First-principles data

Task: estimate the DFT-r2SCAN result for B$_2$C$_5$U$_5$ (Cmmm, #65).
Answer: density ρ 12.57 g/cm3, decomposition energy (negative if stable) 29 meV/atom, atomisation energy per atom 6.85 eV atom⁻¹ and electronic density of states at the Fermi level N(E$_F$) 0.72 per eV per atom

Task: estimate the r²SCAN+rVV10 result for NaPtSb (P6$_3$/mmc, #194).
Answer: magnetic moment 0.0 μ_B/atom

Task: estimate the r²SCAN fit to orders, mean field result for Ag$_2$Fe$_2$MgS$_5$ (Cm, #8) (transition: Néel).
Answer: T_N^MF (total-energy mapping) 1506 K

Q: What does r²SCAN+D4 give for BiCl$_6$Y (P-6, #174)?
A: The density ρ is 4.32 g/cm3 and the decomposition energy (negative if stable) is 8 meV/atom.

Q: What does DFT-HSE06 give for AsNaSSe (Cc, #9)?
A: The calculated smallest direct gap is 1.36 eV.

Q: What does DFT-PBE give for YMg5Pt6Sn3 (P31m)?
A: The volume per atom is 20 Å³/atom.

Task: estimate the r²SCAN+rVV10 result for F$_4$FeNa$_2$ (Cmmm, #65).
Answer: density ρ 3.08 g/cm3, decomposition energy (negative if stable) 74 meV/atom and atomisation energy per atom 4.23 eV atom⁻¹

Task: estimate the r²SCAN+U result for F$_7$NbV (R3, #146).
Answer: volume per atom 13 Å³/atom

Q: What does DFT-r2SCAN give for SrBeSi (P63/mmc)?
A: The volume per atom is 22 Å³/atom.

Task: estimate the r²SCAN+rVV10 result for K$_2$S$_4$SiZn (C2, #5).
Answer: formation energy -1.2 eV atom⁻¹

Q: What does DFT-r2SCAN give for Al$_3$OsReSi (P4/mmm, #123)?
A: The calculated band gap is 0.4 eV.

Q: What does r²SCAN+U give for CrO$_5$Re (P4/n, #85)?
A: The density ρ is 6.05 g/cm3 and the decomposition energy (negative if stable) is 167 meV/atom.